Crystal & Space group & System & Method & Remark & PL peak position for radiative electron capture by the +1 charge state [eV] \\
\hline
rhombohedral LAO & R-3c, No. 167 & La-site Ge (Ge$_{\mathrm{La}}$) & r2SCAN with HSE06 band edges & such peaks were too low in GaN; this method missed its lab check on levels & 1.52 \\